DFT results

Crystal	Space group	System	Theory	Remark	Result
layered hexagonal (held flat) AlN with Ca on 12.5% of the cation sites and Ti on 12.5% of the cation sites	-	stress-free, one quasi-random Al36Ca6Ti6N48 cell	LDA	not checked against measurements	lattice constant a 3.376 angstrom; c-axis lattice constant 4.224 angstrom
tetragonal Rh2KAs2	I4/mmm	r2SCAN lattice parameters and atomic positions	r²SCAN+SOC	-	v_F (Fermi-surface average) 5.80 ×10⁵ m/s
OH-terminated amorphous Al2O3 (7.2 OH nm⁻²)	-	reaction SiMe3(NEt2) → SiMe3* + NEt2* (SiMe3(NEt2) = (diethylamino)trimethylsilane), 10 Pa gas pressure, 1.11 nm² cell	transition-state theory on HSE06-D3(BJ)//r²SCAN+rVV10	r2SCAN+rVV10 missed its lab check on sticking probabilities; one patch of a glass that a learned potential made; the slab has a lower form; with estimated vibrations	log10 of the first-order rate constant for reaction of the adsorbed species, in s⁻¹, at 250 °C -4.8
wurtzite gallium nitride	-	point defect Ir(i), M_tot = 1 μ_B at q = 0, M_tot = 0 μ_B at q = -1	HISS	such values missed their lab check	E(q = 0, R_eq of q = -1) − E(q = 0, R_eq of q = 0) 0.64 eV; HR factor, q = 0, starting at the q = -1 geometry 17; energy of the effective phonon mode at charge 0, 1D configuration coordinate for the 0/-1 transition 33 meV; E(q = -1, R_eq of q = 0) − E(q = -1, R_eq of q = -1) 0.66 eV; HR factor, q = -1, starting at the q = 0 geometry 18; energy of the effective phonon mode at charge -1, 1D configuration coordinate for the 0/-1 transition 32 meV
gaseous HOBr	-	name: hypobromous acid	ωB97X-D3(BJ)	-	ZPE 0.355 eV
OH-terminated amorphous HfO2 (6.7 OH nm⁻²)	-	reaction O-H* + HfCp(OMe)3 → O-Hf(OMe)3* + CpH (HfCp(OMe)3 = (cyclopentadienyl)trimethoxohafnium) at a full inhibitor layer of bis(dimethylamino)dimethylsilane (bound by SiMe2(NMe2)2 + H* → SiC4H12N* + C2H7N; 1.7 per nm²), less one molecule per cell,, slab cell with a surface area of 1.19 nm²	r²SCAN+rVV10	one patch of a glass that a learned potential made	transition-state H–C distance (reacting atoms) 1.34 angstrom; transition-state Hf–O distance (reacting atoms) 2.08 angstrom; transition-state O–H distance (reacting atoms) 1.33 angstrom; shortest reacting Hf–C bond distance in the transition-state structure, of 5 2.62 angstrom; transition-state Hf···C separation, maximum of 5 reacting pairs 3.83 angstrom
orthorhombic Al3La2Ge4	Cmce	relaxed using the r2SCAN functional, a the shortest axis and b the longest	r²SCAN+SOC + Boltzmann transport with a constant mean free path	the same calculation in r2SCAN missed its lab check; the mean Hall coefficient's sign depends on the scattering that is assumed; so anisotropic that a polycrystal's value can lie far from the mean	normal Hall coefficient at 295 K (low field along a, negative for n-type conduction) -4.00 ×10⁻¹⁰ m³/C; ordinary R_H at 295 K (H ∥ b, low-field limit, negative if electron-like) 3.66 ×10⁻¹⁰ m³/C; ordinary weak-field Hall coefficient at 295 K with the field along the c axis (negative for electron-like carriers) -4.18 ×10⁻¹⁰ m³/C; directionally averaged low-field Hall coefficient R_0 at T = 295 K -1.51 ×10⁻¹⁰ m³/C
AlN in the flat-layer P6_3/mmc-type hexagonal structure (planarity imposed), 33.3% of cation sites occupied by Ga	-	fully relaxed, single Al32Ga16N48 SQS	HSE06 on r²SCAN+rVV10 geometries	this method missed its lab check	calculated E_gap (counting any defect levels) 3.94 eV
silicon (100) surface, 2×1 dimer reconstruction, with one hydrogen atom on each dimer atom	-	reaction Si-H* + RuCpEt(CO)2 → Si-Et* + RuH(C5H5)(CO)2 (RuCpEt(CO)2 = dicarbonyl(cyclopentadienyl)(ethyl)ruthenium), slab cell with a surface area of 1.18 nm²	rev-vdW-DF2//r²SCAN+rVV10	not checked against measurements	ΔE, separated reactants → adsorbed products -1.13 eV; net reaction energy with reactants and products at infinite separation -0.70 eV; reaction energy for desorption of the gaseous product 0.43 eV
slab model of the orthorhombic Pca21 Hf0.5Zr0.5O2 (100) surface (free-standing, 2 cation layers)	-	[001] polar axis, Hf and Zr on alternating atomic planes, H2O adsorbed on both surfaces at 2 per 26 Å² each	LDA on r²SCAN+rVV10 geometries	not checked against measurements; sensitive to the arrangement of H	vacuum level step across the film (positive-polarization side minus negative-polarization side) -0.15 eV
amorphous In-Ga-Zn-O (In:Ga:Zn = 3:1:1)	-	O atom (bonded to 2 In and 1 Ga; 3.20 Å from the defect) at an O vacancy (charge 0; the missing O was bonded to 2 In and 1 Zn; nearest metals In at 2.0 Å, Zn at 2.1 Å, In at 2.6 Å, In at 2.7 Å and Ga at 3.4 Å)	r²SCAN	not checked against measurements; a learned potential made the glass; it may ionize in a larger cell; with the core hole its sign may differ	O 1s BE shift (initial state only) vs. mean O BE of the defect-free film 0.34 eV; initial-state O 1s core-level binding energy shift relative to the same atom in the defect-free structure 0.05 eV
rutile titanium dioxide	-	point defect Vac(O), charge +1, spin 1/2, about Cs symmetry, nucleus: O with 3 Ti at 1.87 to 2.05 Å, 2.05 Å from the atom with the most spin	PBEsol on HSE06 geometries	the defect's images may have set the spin's place; its structure isn't quite that of the measured centre	¹⁷O isotropic hyperfine coupling constant 3.44 MHz; anisotropic part b of the ¹⁷O hyperfine interaction (A∥ = a_iso + 2b) -1.15 MHz; ¹⁷O quadrupole coupling constant 1.40 MHz; Voronoi spin population of the atom 0.010 electrons
reaction Ti(CH3CH(CH2)CH3)I3* → Ti(CH3C(CH2)CH3)I3* + H* on Al-terminated γ-TiAl(110)	-	-	harmonic transition-state theory on optB88-vdW//rev-vdW-DF2	the same calculation in rev-vdW-DF2 missed its lab check on barriers; further bonds break past the saddle	log10(k_f/s⁻¹) at 200 °C 3.0; log10(k_f/s⁻¹) at 300 °C 4.8; log10(k_f/s⁻¹) at 400 °C 6.1; log₁₀(k_−1/s⁻¹), reverse step, per site with θ = 1 for each reacting adsorbate, T = 300 °C 5.3
PhEt adsorbed on Ru(10-15)	-	PhEt: ethylbenzene	rev-vdW-DF2	-	adsorption zero-point energy difference, adsorbed minus free state -0.06 eV; net Bader charge of the adsorbate -0.23 e; ΔΦ upon adsorption (1 adsorbate per 1.35 nm²) -0.83 eV; highest unscaled harmonic adsorbate frequency ω_max 3096 cm-1
InGaZnO4	P2/m	interstitial F, Ga and Zn ordered in rows, charge 0, spin 1/2, about Cs symmetry, nucleus: O with 2 Ga at 1.81 to 2.00 Å, with the most spin	HSE06	-	p-orbital spin population in the atom's PAW sphere 0.489 electrons
amorphous Si2N2O with 1.7 NH2, 3.4 OH and 3.4 NH per nm²	-	reaction BuSH → SBu* + H* (by S-H scission, opening one of the surface's Si-N bonds; BuSH = butanethiol), 1.18 nm² cell, gas at 10 Pa	transition-state theory on ωB97M-V//r²SCAN+rVV10	r2SCAN+rVV10 missed its lab check on sticking probabilities; its edge-sharing tetrahedra may be unusually reactive; one patch of a glass that a learned potential made; the product can fall back, so it assumes a further step that takes 1 s; the slab has a lower form; with estimated vibrations	log10 of the net rate per site in s⁻¹ at 150 °C, ignoring competing reactions -13.6; log10 of the net rate per site in s⁻¹ at 250 °C, ignoring competing reactions -11.3; log10 of the net rate per site in s⁻¹ at 350 °C, ignoring competing reactions -9.7; log10 of the net rate per site in s⁻¹ at 450 °C, ignoring competing reactions -9.6